DFT results

Sc2SiP (space group Cmcm)
functional: DFT-r2SCAN
ε2 at 0.5 eV excluding the intraband (Drude) term: 18
ε2 at 0.75 eV excluding the intraband (Drude) term: 15
ε2 at 1 eV excluding the intraband (Drude) term: 14
ε2 at 1.25 eV excluding the intraband (Drude) term: 15
ε2 at 1.5 eV excluding the intraband (Drude) term: 15
ε2 at 2 eV excluding the intraband (Drude) term: 13